Task: estimate the AM05 result for tetragonal ordered Zr0.5Ti0.5N [P4/mmm].
Answer: DOS near E_F (about ±0.4 eV) 0.428 states/eV per atom

Task: estimate the PET-OMat-S (machine-learned potential) result for rhombohedral LiCo3Fe3Si3Ge [R3m].
Answer: single-crystal elastic constant C44 59.58 GPa, maximum zone-centre phonon frequency ω_max of the modelled cell 514.6 1/cm, LiCo3Fe3Ge4–LiCo3Fe3Si4 mixing energy (R3m endmembers as reference) 4.454 meV per atom, VRH Poisson's ratio 0.299, polycrystalline longitudinal elastic wave velocity v_l 6.492 km/s and polycrystalline transverse sound velocity 3.476 km/s

Q: What does optB88-vdW give for the Sb_Te defect in rhombohedral ordered Sn0.5Ge0.5Se0.5Te0.5 [R3m] (1 in 7) (remark: doubtful: it relaxed to a cell whose proportions differ from the given one's by over 8%)?
A: The substitution energy is 0.97 eV.

Task: estimate the MS2 result for tetragonal Au4CoCuSn2 [I4mm].
Answer: DOS near E_F (about ±0.4 eV) 0.508 states/eV per atom, electron spin polarization in an energy window around E_F -43.97 % and largest atomic spin magnetic moment 1.840 μB

Task: estimate the GGA-PBE result for monoclinic ordered Cd0.375Mg0.625S0.625Se0.375 [Cm].
Answer: mean Mg–neighbor distance (4 nearest neighbors) 2.519 Å

Q: What does GGA-PBEsol give for a slab model of the (110) surface of ordered Hg0.5Mg0.5S (about 11 Å thick ({100} on the underlying cubic axes))?
A: The unit-cell parameter a is 5.353 Å, the length of lattice vector b is 5.356 Å, the mean nearest-neighbour (NN) spacing is 2.614 Å and the thickness between the outermost atoms is 8.428 Å.

Q: What does GGA-PBE give for the (010) surface of orthorhombic Ru2NiAl3 [Cmmm] (12.3 Å film)?
A: The workfunction is 4.86 eV.

Task: estimate the r²SCAN result for a 2D form of zirconium nitride bromide.
Answer: valence band maximum below the vacuum level 6.63 eV

Task: estimate the r²SCAN result for the (001) surface of monoclinic InGaO3 (17.7 Å film).
Answer: CBM depth below vacuum 5.59 eV

Task: estimate the PET-MAD-S 1.6 (machine-learned potential) result for triclinic ordered BaSe1.5S0.5 [P1].
Answer: G_H 12.26 GPa, Young's modulus (Voigt–Reuss–Hill average) 32.69 GPa, maximum zone-centre phonon frequency ω_max of the modelled cell 363.8 1/cm, BaS2–BaSe2 mixing energy (C2/c endmembers as reference) 11.34 meV per atom, VRH Poisson's ratio 0.333 and polycrystalline longitudinal elastic wave velocity v_l 3.266 km/s

Task: estimate the GGA-PBEsol result for double perovskite BYNO (remark: doubtful: it includes the strain energy of another functional's geometry).
Answer: formation energy per atom -3.19 eV per atom

Q: What does rev-vdW-DF2 give for the neutral v_W defect (site 1 of 2) in hexagonal TaW3Se8 [P-6m2] (36-atom cell, from the pure elements) (remark: doubtful: it includes the strain energy of another functional's geometry)?
A: The formation enthalpy is 4.63 eV.